HAuO2 (Pnnm, #58), at 10 gigapascals; SCAN (remark: doubtful: it includes the strain energy of another functional's geometry); enthalpy difference with respect to the Pmn21 structure: 12.30 meV per atom